| compound | space group | system | functional | remark | result | expt. |
|---|---|---|---|---|---|---|
| Y2S3 | Pnma | - | r2SCAN+D3(BJ) | - | energy of formation -2.53 eV per atom | Y2S3 (P21/m): formation enthalpy -1180 kJ/mol (298 K) |
| Cd2HfO6Sn | R3, #146 | neutral O vacancy defect (VO) (site 2 of 2), 30-atom simulation cell | DFT (r2SCAN) | doubtful: the cells may differ in a second way, such as a distortion that only some of them made, so their differences needn't come from the stated change | mean outward shift of the defect site's first shell of neighbours -0.134 Å; largest shift of a host atom 0.750 Å | - |
| BaLa5Sb6 | C2/m | - | DFT (r2SCAN) | - | density of states within about 0.4 eV of the Fermi level 0.556 states/eV per atom | - |
| C3Ga2Hf5 | C2/m, #12 | neutral C vacancy defect (VC) (site 1 of 2), 30-atom simulation cell | TM | - | density of states within about 0.4 eV of the Fermi level 0.341 states/eV per atom | - |